bare amorphous InGaZnO4, surface Ga atom (bonded to 3 O, and to F of the adsorbate; 1.6 Å below the adsorbate-free surface's top heavy atom) beside reacted F2 (split into F (on Ga and Zn) and F (on Zn)), coverage 0.86 per nm² by r2SCAN+rVV10 (remark: one small patch, and a learned potential made the glass; other products may be lower) → shortest bond length Ga-O 1.79 Å, longest bond length Ga-O 1.84 Å, bond length Ga-F (to the adsorbate) 1.87 Å